PbHgSe₂ (R3m), ultrathin sheet, thickness of 3 layers by DFT (LDA) (remark: doubtful) -> electron affinity 4.90 eV